Computed values

1. monoclinic TiFeTe4 (space group P2/m): DFT-LDA density of states within about 0.4 eV of the Fermi energy 0.843 states/eV per atom, maximum local spin moment 1.543 Bohr magnetons
2. Mo3P (space group I-42m), -2.25% uniaxial strain along [001]: AM05 density of states within about 0.4 eV of the Fermi energy 0.683 states/eV per atom
3. orthorhombic WHfIr2O8 (space group Pmmm): DFT (PBE) density of states within about 0.4 eV of the Fermi energy 0.415 states/eV per atom
4. orthorhombic MnPBr (space group Pca2_1), AFM stacking of FM (001) layers: DFT (PBE) density of states within about 0.4 eV of the Fermi energy 0.545 states/eV per atom, maximum local spin moment 2.122 Bohr magnetons, total energy relative to the ferromagnetically initialized calculation -71.32 meV per Mn atom
5. cubic antimony (space group Im-3m): DFT (PBEsol) (remark: doubtful) density of states within about 0.4 eV of the Fermi energy 0.604 states/eV per atom, ΔE relative to Pm-3m 127.4 meV per atom
6. monoclinic RuCo2NiSi8 (space group Cm), ε_[001] = +1%, uniaxial: r2SCAN meta-GGA density of states within about 0.4 eV of the Fermi energy 0.320 states/eV per atom
7. orthorhombic IrNi5Cu2Al8 (space group Cmmm): SCAN density of states within about 0.4 eV of the Fermi energy 0.345 states/eV per atom
8. orthorhombic PbRu3O8 (space group Cmmm): LDA (VWN) density of states within about 0.4 eV of the Fermi energy 0.610 states/eV per atom
9. BaSrRu2O6 (space group Pmma), Pmma order with 67% unlike pairs: DFT (PBE) (remark: doubtful) density of states within about 0.4 eV of the Fermi energy 0.834 states/eV per atom
10. InCuO (space group C2/c), at 8 GPa: DFT (PBEsol) density of states within about 0.4 eV of the Fermi energy 0.195 states/eV per atom
11. orthorhombic Ta3WO8 (space group Immm), pressure: 20 GPa: DFT (PBEsol) density of states within about 0.4 eV of the Fermi energy 0.398 states/eV per atom
12. Ge2As2Te5 (space group P-3m1), P-3m1 order with 0% unlike pairs: rVV10 density of states within about 0.4 eV of the Fermi energy 0.413 states/eV per atom, energy measured from that of the P-3m1 ordering with an unlike-pair fraction of 29% 27.36 meV per atom